Simulation summary

interstitial-type O defect near the boundary of a SiO2 layer on Si3N4, 1.9 Å deep in the amorphous SiO2 measured from interface #1, number of Si bonds 2 for charge +2 e and 2 for charge -2 e / r2SCAN (remark: one site in one model; shallow levels aren't counted; includes a wider rearrangement of the stack; the defect moves or rebonds away from this site) / equilibrium charge state for E_F = E_VBM of a-Si3N4 1 e / stable charge state at the CBM of amorphous Si3N4 -2 e